Within MACE-MPA-0 (machine-learned potential), a neutral Ni-on-Ag antisite in Ni7Ag2 (P-31m) (27-atom cell, Ni-rich) is found to have a formation enthalpy of 0.39 eV. The (100) surface of NbZnGa (P4/nmm) (5.5 Å film) was studied in optB88-vdW (remark: doubtful), where its density of electronic states g(E) within roughly 0.2 eV on either side of the Fermi level equals 0.626 states/eV per atom.